Calculated properties

With HSE06 on r²SCAN+rVV10 geometries, we obtain for a free-standing (001) film of 2 cation layers cut from polar orthorhombic (Pca21) ZrO2 (polar axis c, with 2 × (O replaced by 2 F) on each face per 27 Å² cell, faces named by its polarization as cut) (remark: not checked against measurements; the film left that phase as it relaxed, and what it became depends on the search; rough, as the bare film leaves this phase) an oxygen-to-fluorine substitution energy of the bare film per O replaced by 2 F (reactant HF, byproduct H₂O, negative if favorable) of -2.187 eV.
Calculations on a free-standing (100) film of 8 cation layers cut from tetragonal (P42/nmc) HfO2 (indexed on a 3.6 × 3.6 × 5.2 Å cell, with 3 HCl taken up on each face per 37 Å² cell) with r²SCAN on r²SCAN+rVV10 geometries (remark: not checked against measurements; rough, as the bare film leaves this phase) yield an E_ads per HCl on the clean slab (negative if exothermic) of -1.256 eV.
With r²SCAN+rVV10, we obtain for a substrate-free Hf₀.₅Zr₀.₅O₂ film with a thickness of 8 cation layers, cut parallel to the (011) plane of the polar Pca21 crystal (polar axis c, Hf and Zr in alternate planes, with 2 × (O replaced by 2 F) on each face per 37 Å² cell) (remark: not checked against measurements; includes the effect of the field from its faces' net charge; rough, as the bare film leaves this phase) an oxygen-to-fluorine substitution energy of the bare film per O replaced by 2 F (reactant HF, byproduct H₂O, negative if favorable) of -2.100 eV.